the reaction Rh(Me-amd)(CO)2* → Rh(CO)2* + Me-amd* on Rh(111) precovered with 11.4 Al per nm² (1.57 nm² cell, Me-amd: N,N'-dimethylacetamidinate) was studied in harmonic transition-state theory on RPBE//rev-vdW-DF2 (remark: the layer has a lower arrangement that the search missed; the surface itself rearranges; the search may have missed a lower arrangement of the layer; no saddle, as the path falls straight to the products; may be too fast, as any rise to the separated fragments isn't counted), where its reactive sticking coefficient at 300 °C (log10) equals 0.0.

interfacial Mn in the Ir(111)/N-TaN(0001) coincidence interface (N-terminated TaN, WC structure type) (interfacial solute density of one atom per 1.02 nm², 16:13 surface cells in coincidence at 13.9°, TaN side strained by 2.7% and 2.7%) was studied in RPBE (remark: not checked against measurements; an idealized interface, with no sites tried inside the TaN), where its min E_seg vs. substitutional solute in bulk Ir (E_seg < 0: segregation favored) equals -0.52 eV.

An O atom (neighbours Ga at 1.81 Å (which has 4 O), Zn at 1.98 Å (5 O), In at 2.09 Å (5 O); 2.96 Å from the defect) at an O vacancy (charge +2; the missing O was bonded to 3 In and 1 Ga; nearest metals Ga at 2.1 Å, In at 2.3 Å, In at 2.4 Å, In at 2.8 Å and Zn at 2.9 Å) in amorphous mixed oxide of indium, gallium and zinc in the atomic proportions 3:2:1 (broadened by 1 eV, energy scale aligned to the experimental peak of ZnO) was studied in r2SCAN with a full core hole (remark: such values missed their lab check; a learned potential made the glass; includes a lasting rearrangement of the glass), where its O K-edge absorption onset at a cross section of 0.25 Mb equals 531.86 eV, its E_centroid (O K-edge XAS, 528–548 eV) equals 538.71 eV, its position of the 1st of 3 absorption peaks at the O K edge equals 534.7 eV, its O K-edge absorption peak energy (2nd of 3 peaks) equals 538.6 eV and its hν at O K-edge XAS peak 3 of 3 equals 545.9 eV.

near-interface P_C in SiO2/4H-SiC (polar faces) (at a depth of 3.8 Å in 4H-SiC, measured from interface 1 between its Si face (0001) and SiO2) was studied in TASK (remark: one site in one model; one charge is only metastable; the same calculation in HSE06 missed its lab check), where its 0/-1 trap level above the valence band edge of 4H-SiC equals 3.07 eV.

Within transition-state theory with Eckart tunneling on PBE0-D3(BJ)//ωB97X-D3(BJ), the gas-phase reaction of Pt(CH3)2(CO)2 with Si2H6 giving the oxidative-addition product Pt(SiH3)2(CH3)2(CO)2 (remark: the same calculation in ωB97M-V missed its lab check on rates; may be far slower at low pressure) is found to have a log10(k_∞/cm³ molecule⁻¹ s⁻¹) at 100 °C of -26.9, a log10(k_∞/cm³ molecule⁻¹ s⁻¹) at 200 °C of -24.4, a log10(k_∞/cm³ molecule⁻¹ s⁻¹) at 300 °C of -22.8 and a log10(k_∞/cm³ molecule⁻¹ s⁻¹) at 400 °C of -21.6.

Within HSE06 on r2SCAN geometries, a Ga atom (bonded to 4 O; 3.25 Å from the defect) at an O vacancy holding two H (charge +2; as one H on metal and a hydroxyl; the missing O was bonded to 2 In and 2 Ga; nearest metals Ga at 1.8 Å, Ga at 1.9 Å, In at 2.7 Å, In at 3.2 Å and Ga at 3.5 Å) in a-In-Ga-O (cation ratio In:Ga = 2:1) (remark: such values missed their lab check; a learned potential made the glass; includes a lasting rearrangement of the glass) is found to have a ⁷¹Ga quadrupole coupling C_Q (eQV_zz/h) of 19.2 MHz.

Ta(110) with one Ta atom 4.6 Å below the surface replaced by Zr was studied in rev-vdW-DF2, where its Zr height above the topmost atoms of the clean surface equals -4.56 angstrom, its Zr offset from the lattice site equals 0.02 angstrom, its d_min(Zr–Ta) equals 2.91 angstrom, its net charge on zirconium (Bader partitioning) equals 0.80 e and its maximum host-atom displacement equals 0.08 angstrom.

the third transition state in the aqueous cleavage of the Si-O bond of SiF3-OSi(OH)3 (a cluster model of SiO2) by HF2⁻ (1 further explicit water, etchant at 1 mol/L, associative path; at this point: H transfer) was studied in B3LYP-D4/C-PCM, where its r(Si–O_leaving) equals 1.761 angstrom and its imaginary frequency (absolute value) equals 182 1/cm.

the splitting of surface-bound MoOCl4 into adsorbed MoOCl3 and one chlorine adatom on the silicon-terminated (110) face of Mo3Si precovered with 14.8 hydrogen atoms per square nanometer (surface cell area 1.35 nm²) was studied in harmonic transition-state theory on optB88-vdW//rev-vdW-DF2 (remark: the same calculation in rev-vdW-DF2 missed its lab check on clean surfaces' barriers; the layer rearranges into a higher form than its reference, and a lower one may exist; it may split as it lands; the saddle has no imaginary mode on a rigid slab; may be too fast, as any rise to the separated fragments isn't counted), where its 200 °C forward rate constant, log10(k/s⁻¹) equals 10.5, its 300 °C forward rate constant, log10(k/s⁻¹) equals 10.9 and its 400 °C forward rate constant, log10(k/s⁻¹) equals 11.2.

An O atom (in ClMoO2; bonded to Mo) of reacted MoO2Cl2 (split into ClMoO2 (on Ga and O) and Cl (on Ga)) on clean β-Ga2O3(010) surface (surface coverage 0.73 nm⁻²) was studied in r2SCAN ΔSCF on r2SCAN+rVV10 geometries (remark: its lab check passed, but had no case like this; the surface is metastable, as it has a lower form; other products may be lower), where its O 1s CLS in the initial-state approximation, relative to the substrate peak equals 1.04 eV.

Within DFT (r2SCAN), an In atom (neighbours O at 2.09, 2.10, 2.12, 2.13 and 2.22 Å; nearest metal Zn at 2.91 Å; 5.07 Å from the defect) at an O vacancy holding one H (charge 0; as H on metal; the missing O was bonded to 1 Ga and 2 Zn; nearest metals Ga at 1.9 Å, Zn at 1.9 Å, Zn at 2.2 Å, Zn at 3.4 Å and Ga at 3.8 Å) in amorphous InGaZnO4 (a-InGaZnO4) (remark: a learned potential made the glass; it may ionize in a larger cell; this form is never the stable one in HSE06) is found to have a s contribution to the local spin moment in the PAW sphere of 0.008 electrons, a l = 1 projected spin population in the atom's PAW augmentation sphere of 0.002 electrons and a local d spin magnetization in the PAW sphere of 0.001 electrons.

An O atom (bonded to 1 Ga and 2 Zn; 2.75 Å from the defect) at an O vacancy with one H 3.1 Å away (charge -1; as H on metal; the missing O was bonded to 3 Ga; the metals nearest to the vacant site are Ga at 1.6 Å, Ga at 2.3 Å, Ga at 2.6 Å, Ga at 3.0 Å and Zn at 3.2 Å) in amorphous mixed oxide of indium, gallium and zinc in the atomic proportions 1:4:1 was studied in LAK on r2SCAN geometries (remark: such values missed their lab check; a learned potential made the glass; it may ionize in a larger cell; metals trap two of the electrons, and in HSE06 such forms are almost never as stable as charge +1; includes a lasting rearrangement of the glass), where its ¹⁷O NMR quadrupolar coupling parameter C_Q equals 3.82 MHz.

Within r2SCAN with a full core hole, an O atom (neighbours Zn at 2.02 Å (which has 5 O), In at 2.03 Å (5 O), In at 2.05 Å (6 O)) in amorphous In-Ga-Zn oxide (In:Ga:Zn = 5:1:3) (defect-free, quenched sample 5, 1 eV broadening, energy scale calibrated to ZnO's measured peak) (remark: such values missed their lab check; a learned potential made the glass) is found to have an O K-edge absorption onset at a cross section of 0.25 Mb of 531.30 eV, an E_centroid (O K-edge XAS, 528–548 eV) of 538.23 eV, a position of the 1st of 3 absorption peaks at the O K edge of 532.8 eV, an O K-edge absorption peak energy (2nd of 3 peaks) of 536.4 eV and a hν at O K-edge XAS peak 3 of 3 of 539.7 eV.

An N atom (bonded to 2 C and Zr; one of 2 alike) of intact adsorbed Zr(NMe2)4 on hydroxylated m-ZrO2(-111) slab with 4.5 bridge-bonded OH per nm² of surface (surface coverage 0.75 nm⁻²) was studied in r2SCAN on r2SCAN+rVV10 geometries (remark: a bond of the surface opens), where its atoms-in-molecules (AIM) charge on N in the ground state equals -1.27 e, its Bader charge of N with the core hole (hole charge included) equals -1.21 e, its core-hole-induced increase in the adsorbate's Bader electron count (overestimates CT) equals 0.20 and its spread of the N 1s initial-state shifts across like atoms (highest minus lowest) equals 0.16 eV.

A complex of substitutional nitrogen and substitutional indium in diamond-cubic germanium in Fd-3m, no. 227 (at the measured lattice, charge -1, spin 1/2, about C3v symmetry, nucleus: Ge with 4 Ge at 2.45 to 2.46 Å, 8.27 Å from the atom with the most spin, mean of 6 alike) was studied in hybrid DFT (HSE06) (remark: the cell is far too small for this state; sensitive to the k-mesh; the isotropic part lacks core polarization), where its isotropic hyperfine coupling A_iso of the ⁷³Ge nucleus equals -13.8 MHz and its ⁷³Ge axial hyperfine parameter b (defined by A∥ = a + 2b) equals -0.27 MHz.

Within DFT (r2SCAN), Y,Si-codoped t-ZrO2 (P42/nmc) with 12.5% Y and 6.25% Si on the cation sublattice and 3.12% of O sites vacant for charge compensation (cell and ions relaxed to zero stress, single Zr26Y4Si2O62 SQS cell) (remark: the same calculation in r2SCAN+rVV10 missed its lab check; the tetragonal cell is distorted, and is tetragonal only on average; the atoms moved further after the cell was relaxed, which leaves some stress) is found to have a one third of the trace of the static dielectric tensor at fixed strain of 29.5, a lowest principal clamped static permittivity ε^S of 26.4, an intermediate principal low-frequency dielectric constant at constant strain, ionic plus electronic of 28.7 and an ε_max^S (static, largest principal value) of 33.5.

One impact of a neutral 5 eV F atom on Br-terminated Si(100)-(2×1) (one Br per dimer atom) (normal incidence at 0 K, aimed 0.1 Å off the highest Si, the path missing an Br 2.1 Å above the top by 0.77 Å and a top-level Si by 0.10 Å, z measured downward from the host's highest atom, negative above it) was studied in r2SCAN molecular dynamics (remark: one trajectory, not a mean), where its increase in potential energy at t = 51.2 fs equals -0.36 eV, its increase in potential energy at t = 62 fs equals -0.20 eV, its increase in potential energy at t = 73.6 fs equals 0.16 eV, its increase in potential energy at t = 85.1 fs equals -0.17 eV, its increase in potential energy at t = 107.8 fs equals 0.35 eV and its increase in potential energy at t = 119.3 fs equals 0.60 eV.

m-phase ZrO2 (P21/c) containing yttrium at 3.12% and vanadium at 3.12% of all cations (cell and ions relaxed to zero stress, single Zr30YVO64 SQS cell) was studied in HSE06 on r2SCAN+rVV10 geometries (remark: not checked against measurements), where its calculated E_gap (counting any defect levels) equals 3.15 eV.

Within r2SCAN ΔSCF on HSE06 geometries, an O atom (bonded to 2 Si at 1.66 to 1.67 Å with an angle of 164°; 2.7 Å from the defect's centre; 2.8 Å into the amorphous SiO2 from the Si0.75Ge0.25/SiO2 interface at the channel's lower face) at interstitial H (charge +1; 2.8 Å into the amorphous SiO2 from the SiO2/HfO2 interface nearest the channel's lower face) in a stack of HfO2 with an interfacial layer of SiO2 on Si0.75Ge0.25(001) strained to match silicon (remark: atoms' shifts narrowly missed their lab check; one small model of the interface; the alloy is an ordered stand-in) is found to have a ΔE_B(O 1s) relative to the same atom in the defect-free system of 0.42 eV.

Within rev-vdW-DF2, SiH3N(CH3)2_ad → N(CH3)2_ad + SiH3_ad on Nb-precovered NbSi2(10-12) (Si-term., 16.9 Nb_ad/nm²) (surface cell area 1.53 nm²) (remark: this method missed its lab check on clean surfaces' barriers; the surface itself rearranges; counts from the reactant's rearranged layer; the layer is metastable; only an estimate, as no saddle converged; the clean surface's value is doubtful) is found to have a difference in gas-referenced transition-state energy between the covered and clean surfaces (covered − clean) of -1.67 eV.

Tantalum incorporated on the aluminum sublattice in Ru2Al3 intermetallic in I4/mmm, no. 139 (lowest-energy inequivalent site) was studied in optB86b-vdW on r2SCAN geometries (remark: not checked against measurements), where its dissolution energy of Ta with elemental bulk Ta and Al as reference states equals -0.14 eV.

Within DFT (r2SCAN), a Zn atom (bonded to 5 O; 3.14 Å from the defect) at interstitial H (charge +1; as a hydroxyl; nearest metals Ga at 2.3 Å, Zn at 2.4 Å, Zn at 2.5 Å, Ga at 2.7 Å and Ga at 2.8 Å) in a-Ga-Zn-O (cation ratio Ga:Zn = 1:1) (remark: such values missed their lab check; a learned potential made the glass) is found to have a ⁶⁷Zn NQCC (C_Q) of 18.9 MHz and an electric field gradient asymmetry parameter of 0.89.

Within hybrid DFT (HSE06), an added O atom (bonded to 1 O at 1.47 Å, 1 Al at 1.89 Å and 1 Ga at 2.13 Å; 0.9 Å into the amorphous InGa3Zn2O8 from the interface) at interstitial O (charge 0; 0.9 Å into the amorphous InGa3Zn2O8 from the interface) in a stack of all-amorphous Al2O3-on-InGa3Zn2O8 stack (remark: one small model of the interface) is found to have a ground-state IAO charge of O of -0.44 e.

Within LDA + Kubo-Greenwood on PBEsol geometries, Ti60Si15C25 (amorphous) (static configuration from a melt quench) (remark: the same calculation in r2SCAN missed its lab check on glasses; some light atoms bonded to each other; a learned potential made the glass) is found to have a residual dc resistivity of 211 μΩ·cm.